Calculated properties

When V substituting for Ge in rutile GeO2 (P42/mnm) (1 in 8) is calculated with hybrid DFT (HSE06), the unit-cell parameter a is 4.409 Å, the unit cell dimension c is 2.877 Å, the mean distance between the dopant and its 6 nearest neighbours is 1.907 Å and the per-atom volume change ΔV/V$_{0}$ is 0.528 %.